Computed values

1. FeB-type HfSi(001) surface, thickness t = 10.4 Å: DFT-PBEsol mean distance to the nearest neighbour 2.548 Å, distance between the film's outermost nuclei 9.456 Å, shortest distance between two atoms 2.411 Å
2. Ta2CN(11-20) surface in P3m1, thickness t = 8.1 Å: DFT-PBEsol mean distance to the nearest neighbour 2.003 Å, distance between the film's outermost nuclei 6.900 Å, shortest distance between two atoms 1.950 Å
3. rocksalt ScN(110) surface, thickness t = 6.3 Å: DFT-PBEsol mean distance to the nearest neighbour 2.067 Å, distance between the film's outermost nuclei 4.482 Å, shortest distance between two atoms 2.065 Å
4. TiTaC2(11-20) surface in R-3m, thickness t = 4.6 Å: DFT-PBEsol mean distance to the nearest neighbour 2.125 Å, distance between the film's outermost nuclei 3.232 Å, shortest distance between two atoms 2.078 Å